First-principles data

| crystal | symmetry | system | functional | remark | defect formation energy [eV] |
|---|---|---|---|---|---|
| trigonal AlGaInN3 | P3m1 | neutral Al-on-Ga antisite defect, 24-site supercell, all Δμ = 0 relative to the elemental phases | MACE-MPA-0 (machine-learned potential) | - | -1.82 |
| rhombohedral Cs2K2Sb2Zn | R-3m | neutral Sb vacancy, 28-site supercell, all Δμ = 0 relative to the elemental phases | vdW-DF-C09 | doubtful: it includes the strain energy of another functional's geometry | 3.02 |
| tetragonal InLa2Rh4Sn3 | P-4m2 | neutral Rh self-interstitial, 30-site supercell, all Δμ = 0 relative to the elemental phases | r2SCAN | doubtful: it includes the strain energy of another functional's geometry | 0.71 |
| trigonal PdSnY | P31m | neutral Pd-on-Y antisite defect, 27-site supercell, all Δμ = 0 relative to the elemental phases | GAM | doubtful: it relaxed to a cell whose proportions differ from the given one's by over 8% | 1.34 |
| monoclinic BaClN3 | P21/m | neutral interstitial Ar, 30-site supercell, all Δμ = 0 relative to the elemental phases | r2SCAN+rVV10 | - | 2.04 |
| monoclinic Ag7Cu2 | C2/m | neutral Ag vacancy (site 4 of 4), 27-atom cell, Cu-rich growth conditions | PET-OMAD-S (machine-learned potential) | - | 1.10 |
| trigonal GeSnTe3 | P-31m | neutral Te-on-Sn antisite defect, 30-site supercell, all Δμ = 0 relative to the elemental phases | rVV10 | - | 0.78 |
| orthorhombic Mg5Y3 | Cmmm | neutral Mg self-interstitial, 32-atom cell, Y-rich growth conditions | PBEsol | - | 1.70 |
| tetragonal H4Na2Ni | I4/mmm | neutral Na vacancy, 35-site supercell, all Δμ = 0 relative to the elemental phases | HSE06 | doubtful: it includes the strain energy of another functional's geometry | 0.65 |
| tetragonal InRu3Ta2 | P4/mmm | neutral Ta vacancy, 24-site supercell, all Δμ = 0 relative to the elemental phases | rev-vdW-DF2 | doubtful: it includes the strain energy of another functional's geometry | 1.89 |
| monoclinic Pt3S2Se3Te | Cm | neutral S vacancy (site 2 of 2), 27-site supercell, all Δμ = 0 relative to the elemental phases | SevenNet-0 (machine-learned potential) | doubtful: it includes the strain energy of another functional's geometry | 0.20 |
| triclinic AlC4Nb2Ti | P-1 | neutral Ti vacancy, 32-site supercell, all Δμ = 0 relative to the elemental phases | LDA | doubtful: it includes the strain energy of another functional's geometry | 8.14 |
| orthorhombic Al3As3Ga2Sb2 | Imm2 | neutral Al vacancy (next to 4 Sb), 30-site supercell, all Δμ = 0 relative to the elemental phases | rev-vdW-DF2 | doubtful: it includes the strain energy of another functional's geometry | 1.61 |
| tetragonal Cd3HgMg2Te6 | P-4m2 | neutral Te vacancy (site 2 of 3), 24-site supercell, all Δμ = 0 relative to the elemental phases | PET-OMat-S (machine-learned potential) | - | 2.64 |
| In6P2As3Sb | P2/m | neutral As vacancy (site 1 of 2), 24-atom cell, from the pure elements | WC | doubtful: it includes the strain energy of another functional's geometry | 0.71 |
| Y5Ga3 | C2/m | neutral Y vacancy (site 3 of 4), 32-atom cell, Y-rich | HSE06 | doubtful: it includes the strain energy of another functional's geometry | 3.13 |
| trigonal HfTa3V8 | P3m1 | neutral Ta vacancy (next to 1 Hf, 3 Ta and 12 V), 36-site supercell, all Δμ = 0 relative to the elemental phases | PBEsol | - | 5.71 |
| tetragonal Cu4Mg5Rh | P4/mmm | neutral Mg-on-Cu antisite defect (14-fold site), 40-site supercell, all Δμ = 0 relative to the elemental phases | r2SCAN+SOC | doubtful: it includes the strain energy of another functional's geometry | 0.39 |
| trigonal HfNSc | P3m1 | neutral Sc vacancy, 27-site supercell, all Δμ = 0 relative to the elemental phases | PET-OMAD-S (machine-learned potential) | - | 3.30 |
| hexagonal Ga6Ni4Y | P-6m2 | neutral Ni vacancy (9-fold site), 33-site supercell, all Δμ = 0 relative to the elemental phases | BEEF-vdW | doubtful: it includes the strain energy of another functional's geometry | 0.57 |
| tetragonal GeLaZr | I4/mmm | neutral La vacancy, 30-site supercell, all Δμ = 0 relative to the elemental phases | PET-OMAD-S (machine-learned potential) | - | 2.61 |
| tetragonal Cd2P2Ra | I4/mmm | neutral P vacancy, 25-site supercell, all Δμ = 0 relative to the elemental phases | HSE06 | doubtful: it includes the strain energy of another functional's geometry | 2.02 |
| orthorhombic Nb2ReSe8W | Pmm2 | neutral Re-on-Se antisite defect (site 4 of 4), 24-site supercell, all Δμ = 0 relative to the elemental phases | MACE-MPA-0 (machine-learned potential) | doubtful: it includes the strain energy of another functional's geometry | 4.92 |
| Rh2Al3 | P-3m1 | neutral Al vacancy (6-fold site), 30-atom cell, Al-rich | PBEsol | - | 3.08 |
| orthorhombic Ag3Ca5 | Fmmm | neutral Ca-on-Ag antisite defect (9-fold site), 32-atom cell, Ag-rich growth conditions | PBEsol | - | 2.44 |
| monoclinic Mo3ReS5Se3 | Cm | neutral S vacancy (site 5 of 5), 24-site supercell, all Δμ = 0 relative to the elemental phases | vdW-DF2 | doubtful: it includes the strain energy of another functional's geometry | 2.46 |
| trigonal BiGeLiTe3 | P3m1 | neutral Li vacancy, 24-site supercell, all Δμ = 0 relative to the elemental phases | PET-MAD-S 1.6 (machine-learned potential) | - | 1.66 |
| cubic Al12Mo | Im-3 | neutral Al-on-Mo antisite defect, 52-atom cell, Mo-rich growth conditions | AM05 | doubtful: it includes the strain energy of another functional's geometry | 2.16 |
| TiWAlC | P-6m2 | neutral W-on-Ti antisite, 32-atom cell, from the pure elements | PBEsol | - | 1.39 |
| tetragonal HfMgPt14 | P4/mmm | neutral Hf-on-Pt antisite defect (site 1 of 5), 32-site supercell, all Δμ = 0 relative to the elemental phases | r2SCAN+D3(BJ)-ATM | doubtful: it includes the strain energy of another functional's geometry | -4.20 |
| SrCa2Zn2Si2 | R-3m | neutral Zn vacancy, 28-atom cell, from the pure elements | r2SCAN+SOC | doubtful: it includes the strain energy of another functional's geometry | 1.56 |
| In3Ga4As7 | R3 | neutral In vacancy, 28-atom cell, from the pure elements | r2SCAN | - | 3.87 |